Computed values

* β-Si3N4(0001) with 6.0 NH2 and 6.0 NH per nm², reaction N-SiH(NMe2)2* + NH2 → N-SiH(NH2)(NMe2)* + NMe2 (ligand's substitution by a radical; following N-H* + SiH(NMe2)3 → N-SiH(NMe2)2* + HNMe2; the grafted Si is bonded to one NH of the surface), 1.50 nm² cell: r²SCAN+rVV10 length of the new Si-N bond in the product 1.71 Å